Simulation summary

When LiPuVF6 [P-31c] is calculated with r2SCAN+U, the other spins edge below the valence band top is 5.34 eV and the other spins edge above the conduction band bottom is 1.61 eV.

We ran r2SCAN+rVV10 on C4H7CuNO5 [P21/c] and found that its other spins edge below the valence band top is 0.04 eV and its other spins edge above the conduction band bottom is 2.63 eV.

When MgCr2HfS6 [R3] is calculated with DFT (r2SCAN), the other spins edge below the valence band top is 0.09 eV and the other spins edge above the conduction band bottom is 0.70 eV.

We ran r2SCAN+U on PbPuF6 [R-3m] and found that its other spins edge below the valence band top is 0.83 eV and its other spins edge above the conduction band bottom is 1.01 eV.

We ran r2SCAN+U on Mg2FeTa2O8 [C2/c] and found that its other spins edge below the valence band top is 1.21 eV and its other spins edge above the conduction band bottom is 0.27 eV.

When KNpTe2 [R-3m] is calculated with r2SCAN+rVV10, the other spins edge below the valence band top is 1.11 eV and the other spins edge above the conduction band bottom is 0.50 eV.

When AcMnTeO6 [Cc] is calculated with r2SCAN+U, the other spins edge below the valence band top is 1.74 eV and the other spins edge above the conduction band bottom is 0.85 eV.

We ran r2SCAN+U on NiMn2Ti3(PO4)6 [R3] and found that its other spins edge below the valence band top is 0.25 eV and its other spins edge above the conduction band bottom is 0.00 eV.